Simulation summary

Crystal  Symmetry  Case  Method  Minimum optical phonon frequency ω_min at the Γ point (imaginary modes negative) [cm^-1]
1T-HfSe2  P-3m1  +1.5% biaxial strain in the (0001) plane  r2SCAN+rVV10  103.8
In5BP6  Cm  -  PET-OMat-S (machine-learned potential)  59.88